Calculated properties

pseudomorphic Ru/Zn(0001); r²SCAN+rVV10; biaxial misfit strain relative to the film's own hcp (0001) plane (tensile positive) -3.8 %
pseudomorphic W on bare cubic TaN(100); r²SCAN+rVV10; biaxial coherency strain relative to the film's own unstrained body-centered cubic (100) plane (positive in tension) -1.9 %
pseudomorphic Al/Os(0001); r²SCAN+rVV10; biaxial misfit strain relative to the film's own fcc (111) plane (tensile positive) -3.2 %
pseudomorphic Pd on Pt(111); r²SCAN+rVV10; biaxial misfit strain relative to the film's own fcc (111) plane (tensile positive) 0.9 %
coherent epitaxial Os layer on clean MgO(100); r²SCAN+rVV10; biaxial strain ε vs. bcc (100) at equal volume per atom (tensile > 0) -2.1 %
epitaxial Ru film lattice-matched in plane to bare cubic TaN(100); r²SCAN+rVV10; biaxial strain ε vs. bcc (100) at equal volume per atom (tensile > 0) 3.7 %
coherent epitaxial Cu layer on clean TiN(100); r²SCAN+rVV10; biaxial misfit strain relative to the film's own fcc (100) plane (tensile positive) 18.6 %; biaxial strain ε vs. bcc (100) at equal volume per atom (tensile > 0) 5.7 %
pseudomorphic Ni/Au(111); r²SCAN+rVV10; biaxial misfit strain relative to the film's own fcc (111) plane (tensile positive) 18.3 %
pseudomorphic Hf on monolayer MoS2; r²SCAN+rVV10; biaxial misfit strain relative to the film's own hcp (0001) plane (tensile positive) -0.4 %
pseudomorphic Ir/Hf(0001); r²SCAN+rVV10; biaxial misfit strain relative to the film's own fcc (111) plane (tensile positive) 17.5 %
pseudomorphic Ti on Nb(100); r²SCAN+rVV10; biaxial strain ε vs. bcc (100) at equal volume per atom (tensile > 0) 1.3 %
pseudomorphic W on bare TaC(100); r²SCAN+rVV10; biaxial coherency strain relative to the film's own unstrained body-centered cubic (100) plane (positive in tension) -0.4 %
coherent epitaxial Au layer on clean TiN(100); r²SCAN+rVV10; biaxial misfit strain relative to the film's own fcc (100) plane (tensile positive) 3.0 %
pseudomorphic Ru on single-layer MoS2; r²SCAN+rVV10; biaxial misfit strain relative to the film's own hcp (0001) plane (tensile positive) 17.6 %
pseudomorphic Mo on bare ZrN(100); r²SCAN+rVV10; biaxial coherency strain relative to the film's own unstrained body-centered cubic (100) plane (positive in tension) 3.0 %
pseudomorphic Pb on single-layer WSe2; r²SCAN+rVV10; biaxial misfit strain relative to the film's own fcc (111) plane (tensile positive) -5.8 %